Calculated properties

We ran PET-OMAD-S (machine-learned potential) on ordered Sc$_{0.5}$Al$_{0.5}$N [P3m1] (-2.4% biaxial strain in (0001), no Poisson relaxation) and found that its total energy per atom referenced to zero strain is 17.42 meV atom⁻¹ and its mean in-plane stress σ$_∥$ (positive = tensile) is -9.996 GPa.
When Cs2SnCl2I2 [I4/mmm] (+0.8% biaxial strain in the (100) plane) is calculated with DFT-PBEsol, the total energy per atom referenced to zero strain is 0.482 meV atom⁻¹ and the mean in-plane stress σ$_∥$ (positive = tensile) is 0.268 GPa.
When D019 Fe3Sn [P63/mmc] (+1.2% biaxial strain in the (0001) plane) is calculated with MACE-MPA-0 (machine-learned potential), the total energy per atom referenced to zero strain is 2.075 meV atom⁻¹ and the mean in-plane stress σ$_∥$ (positive = tensile) is 1.886 GPa.
When alpha-GeTe [R3m] (-2.4% biaxial strain parallel to (10-10)) is calculated with DFT (LDA), the total energy per atom referenced to zero strain is 5.591 meV atom⁻¹ and the mean in-plane stress σ$_∥$ (positive = tensile) is -1.933 GPa.
When MgS [P4$_2$/mnm] (+2% biaxial strain in (110), no Poisson relaxation) is calculated with PET-MAD-S 1.6+D3(BJ) (machine-learned potential), the total energy per atom referenced to zero strain is 7.494 meV atom⁻¹ and the mean in-plane stress σ$_∥$ (positive = tensile) is 2.495 GPa.
When TaP [I4$_1$md] (-1.6% biaxial strain parallel to (001)) is calculated with DFT (LDA), the total energy per atom referenced to zero strain is 10.61 meV atom⁻¹ and the mean in-plane stress σ$_∥$ (positive = tensile) is -6.818 GPa.
We ran hybrid DFT (HSE06) on Ga$_2$AlAsSb$_2$ [P3m1] (+2.25% [0001] uniaxial strain) and found that its total energy per atom referenced to zero strain is 4.692 meV atom⁻¹ and its stress along the uniaxial loading direction (positive for tension) is 2.453 GPa.
We ran DFT (r2SCAN) on CsRb$_2$BiF$_6$ [R3] (-0.5% biaxial strain parallel to (0001)) and found that its total energy per atom referenced to zero strain is 0.174 meV atom⁻¹ and its mean in-plane stress σ$_∥$ (positive = tensile) is -0.229 GPa.
We ran MACE-MPA-0+D3(BJ) (machine-learned potential) on orthorhombic AgCNS [Pnnm] (-1% biaxial strain parallel to (001)) and found that its total energy per atom referenced to zero strain is 0.350 meV atom⁻¹ and its mean in-plane stress σ$_∥$ (positive = tensile) is -0.274 GPa.
We ran DFT (r2SCAN) on bronze-phase TiO$_2$ (+0.5% [001] uniaxial strain) and found that its total energy per atom referenced to zero strain is 0.187 meV atom⁻¹ and its stress along the uniaxial loading direction (positive for tension) is 1.029 GPa.
When ZnTiO$_3$ [Cmc2$_1$] (+3% [010] uniaxial strain) is calculated with rigid-ion Morse (force field) (remark: doubtful: it relaxed to a cell whose proportions differ from the given one's by over 8%), the total energy per atom referenced to zero strain is 6.618 meV atom⁻¹ and the stress along the uniaxial loading direction (positive for tension) is 6.795 GPa.
We ran DFT-PBEsol on Mg$_3$BN$_3$ [P4/mmm] (-1% biaxial strain parallel to (001)) and found that its total energy per atom referenced to zero strain is 1.982 meV atom⁻¹ and its mean in-plane stress σ$_∥$ (positive = tensile) is -2.949 GPa.
We ran TM on GaAlNP [R3m] (+1% biaxial strain in (0001), no Poisson relaxation) and found that its total energy per atom referenced to zero strain is 2.254 meV atom⁻¹ and its mean in-plane stress σ$_∥$ (positive = tensile) is 2.537 GPa.
When D022 TaPd$_3$ [I4/mmm] (+2.4% [100] uniaxial strain) is calculated with PET-MAD-S 1.6 (machine-learned potential), the total energy per atom referenced to zero strain is 3.688 meV atom⁻¹ and the stress along the uniaxial loading direction (positive for tension) is 3.188 GPa.
We ran DFT (r2SCAN) on Mg2Cd4TeSSe4 [C2/m] (-1.5% biaxial strain in the (001) plane) and found that its total energy per atom referenced to zero strain is 3.964 meV atom⁻¹ and its mean in-plane stress σ$_∥$ (positive = tensile) is -1.916 GPa.
When GaAl$_2$BP$_4$ [P3m1] (+1% biaxial strain parallel to (0001)) is calculated with DFT (r2SCAN), the total energy per atom referenced to zero strain is 2.378 meV atom⁻¹ and the mean in-plane stress σ$_∥$ (positive = tensile) is 2.090 GPa.
When GeSi$_5$ [P3m1] (-1.5% biaxial strain parallel to (0001)) is calculated with DFT (r2SCAN), the total energy per atom referenced to zero strain is 6.758 meV atom⁻¹ and the mean in-plane stress σ$_∥$ (positive = tensile) is -3.572 GPa.
We ran HISS on Ag$_3$AsSe$_4$ [P-43m] (-2.4% biaxial strain in (111), no Poisson relaxation) and found that its total energy per atom referenced to zero strain is 10.39 meV atom⁻¹ and its mean in-plane stress σ$_∥$ (positive = tensile) is -2.780 GPa.
When ScSnIO$_6$ [P312] (+1.2% biaxial strain parallel to (0001)) is calculated with DFT (r2SCAN), the total energy per atom referenced to zero strain is 3.071 meV atom⁻¹ and the mean in-plane stress σ$_∥$ (positive = tensile) is 2.884 GPa.
When RbBeCl3 [Cmc21] (+2.4% uniaxial strain along [001]) is calculated with PET-OMat-S (machine-learned potential), the total energy per atom referenced to zero strain is 1.284 meV atom⁻¹ and the stress along the uniaxial loading direction (positive for tension) is 0.580 GPa.
We ran PET-OMat-S (machine-learned potential) on Ba$_3$P$_2$O$_2$Se$_6$ [P-3m1] (+1.5% biaxial strain parallel to (0001)) and found that its total energy per atom referenced to zero strain is 1.617 meV atom⁻¹ and its mean in-plane stress σ$_∥$ (positive = tensile) is 0.577 GPa.
When stannite Cu$_2$HgGeS$_4$ [I-42m] (+3.38% [001]/[110] shear strain) is calculated with DFT-PBEsol, the total energy per atom referenced to zero strain is 2.681 meV atom⁻¹ and the shear stress τ is 1.308 GPa.
When MnP-type PdSi [Pnma] (-3% biaxial strain in the (001) plane) is calculated with PET-OMAD-S (machine-learned potential), the total energy per atom referenced to zero strain is 16.99 meV atom⁻¹ and the mean in-plane stress σ$_∥$ (positive = tensile) is -6.130 GPa.
When Hf$_2$S [P6$_3$/mmc] (-0.75% biaxial strain parallel to (0001)) is calculated with MACE-MPA-0 (machine-learned potential), the total energy per atom referenced to zero strain is 2.313 meV atom⁻¹ and the mean in-plane stress σ$_∥$ (positive = tensile) is -2.558 GPa.
We ran DFT (r2SCAN) on GaN [R3m] (+0.8% biaxial strain parallel to (0001)) and found that its total energy per atom referenced to zero strain is 2.046 meV atom⁻¹ and its mean in-plane stress σ$_∥$ (positive = tensile) is 3.558 GPa.
When ordered Si$_{0.5}$Ge$_{0.125}$Sn$_{0.375}$ [R3m] (+2% biaxial strain in (0001), no Poisson relaxation) is calculated with DFT-PBEsol (remark: doubtful), the total energy per atom referenced to zero strain is 8.428 meV atom⁻¹.
We ran DFT (LDA) on BSe [R-3m] (+1.6% biaxial strain parallel to (0001)) and found that its total energy per atom referenced to zero strain is 6.863 meV atom⁻¹ and its mean in-plane stress σ$_∥$ (positive = tensile) is 4.418 GPa.
We ran PET-OMat-S (machine-learned potential) on La$_2$AgAuIn$_2$Ga$_4$ [C2] (+0.8% biaxial strain parallel to (001)) and found that its total energy per atom referenced to zero strain is 1.098 meV atom⁻¹ and its mean in-plane stress σ$_∥$ (positive = tensile) is 0.970 GPa.
When SnSi$_2$ [I-4m2] (+2% biaxial strain in (001), no Poisson relaxation) is calculated with GFN1-xTB (tight binding), the total energy per atom referenced to zero strain is 9.526 meV atom⁻¹ and the mean in-plane stress σ$_∥$ (positive = tensile) is 2.885 GPa.
We ran DFT-PBEsol on LiYS2 [I41/amd] (+0.8% biaxial strain in the (001) plane) and found that its total energy per atom referenced to zero strain is 1.385 meV atom⁻¹ and its mean in-plane stress σ$_∥$ (positive = tensile) is 1.368 GPa.
When TiMnRhGe [F-43m] (-0.8% biaxial strain parallel to (001)) is calculated with MACE-MPA-0 (machine-learned potential), the total energy per atom referenced to zero strain is 1.191 meV atom⁻¹ and the mean in-plane stress σ$_∥$ (positive = tensile) is -1.745 GPa.
When MgZn$_2$Se$_3$ [I-4m2] (-2% biaxial strain parallel to (001)) is calculated with optPBE-vdW, the total energy per atom referenced to zero strain is 4.046 meV atom⁻¹ and the mean in-plane stress σ$_∥$ (positive = tensile) is -1.283 GPa.